Formula, Symmetry, Case, Functional, Nuclear quadrupole coupling constant (NQCC) of gallium-69 [MHz], Spin density integrated over the atom's Voronoi cell [electrons]
wurtzite GaN, P63mc, "interstitial Ti, charge +3, spin 1/2, about Cs symmetry, nucleus: Ga with 4 N at 1.93 to 2.10 Å, 6.31 Å from the atom with the most spin", DD-PBE0 on HSE06 geometries, 35.0, 0.001